Calculated properties

## low-density amorphous InGaZnO4 (5.53 g/cm³), O atom (bonded to 2 Ga and 1 Zn; 2.67 Å from the defect) at an O vacancy holding one H (charge -1; as H on metal; the missing O was bonded to 1 Ga and 2 Zn; nearest metals Ga at 1.6 Å, Zn at 2.4 Å, Zn at 2.8 Å, Zn at 3.3 Å and Ga at 3.3 Å)
HSE06 on r2SCAN geometries results
remark: such values missed their lab check; a learned potential made the glass; metals trap two of the electrons, and in HSE06 such forms are almost never as stable as charge +1
¹⁷O C_Q: 5.11 MHz